Simulation summary

Within PBEsol on HSE06 geometries, the complex formed by a hafnium-on-aluminum substitution and a titanium-on-aluminum substitution (Hf_Al–Ti_Al) in AlN (charge +1, spin 1/2, about Cs symmetry, nucleus: Ti with 4 N at 1.94 to 2.08 Å, part of the defect and with the most spin) (remark: not checked against measurements) is found to have a quadrupole coupling constant eQV_zz/h for titanium-47 of -25.3 MHz. Within HSE06 hybrid DFT, a silver-on-titanium substitution (Ag_Ti) in rutile (TiO₂) (charge 0, spin 1/2, about D2h symmetry, nucleus: Ti with 6 O at 1.90 to 2.01 Å, 3.6 Å from the atom with the most spin, mean of 4 alike) (remark: not checked against measurements; this charge is never the stable one) is found to have a quadrupole coupling constant eQV_zz/h for titanium-47 of -25.3 MHz and an asymmetry of the EFG tensor of 0.32. The complex formed by a carbon-on-oxygen substitution and a titanium-on-hafnium substitution (C_O–Ti_Hf) in monoclinic HfO₂ in P2₁/c, No. 14 (charge +1, spin 1/2, on the O site with 3 Hf at a mean 2.08 Å, about C1 symmetry, nucleus: Ti with 1 C at 1.96 Å and 6 O at 1.99 to 2.23 Å, part of the defect, 1.96 Å from the atom with the most spin) was studied in HSE06 hybrid DFT (remark: not checked against measurements; this charge is never the stable one), where its quadrupole coupling constant eQV_zz/h for titanium-47 equals -31.8 MHz and its asymmetry of the EFG tensor equals 0.84. The complex formed by a lanthanum-on-zirconium substitution and a titanium-on-zirconium substitution (La_Zr–Ti_Zr) in monoclinic ZrO₂ in P2₁/c, No. 14 (charge 0, spin 1/2, about C1 symmetry, nucleus: Ti with 6 O at 1.85 to 2.14 Å, part of the defect, 2.89 Å from the atom with the most spin) was studied in DD-PBE0 on HSE06 geometries (remark: not checked against measurements; a lower, rearranged state exists), where its quadrupole coupling constant eQV_zz/h for titanium-47 equals -16.8 MHz. Within DD-PBE0 on HSE06 geometries, the complex formed by a phosphorus-on-silicon substitution and a titanium-on-hafnium substitution (P_Si–Ti_Hf) in HfSiO₄ in I4₁/amd, No. 141 (charge 0, spin 1/2, about C2v symmetry, nucleus: Ti with 8 O at 2.08 to 2.63 Å, part of the defect and with the most spin) (remark: not checked against measurements) is found to have a quadrupole coupling constant eQV_zz/h for titanium-47 of -44.9 MHz. A titanium-on-gallium substitution (Ti_Ga) in GaP (charge -1, spin 1, about Td symmetry, nucleus: Ti with 4 P at 2.45 Å, part of the defect and with the most spin) was studied in DD-PBE0 on HSE06 geometries (remark: not checked against measurements), where its quadrupole coupling constant eQV_zz/h for titanium-47 equals 0.00 MHz. Within DD-PBE0 on HSE06 geometries, a gold-on-titanium substitution (Au_Ti) in antiferrodistortive SrTiO₃ (charge -2, spin 1/2, about C1 symmetry, nucleus: Ti with 6 O at 1.84 to 2.09 Å, 3.92 Å from the atom with the most spin) (remark: not checked against measurements; this charge is never the stable one; some of the distortion may be the host's own) is found to have a quadrupole coupling constant eQV_zz/h for titanium-47 of -27.3 MHz.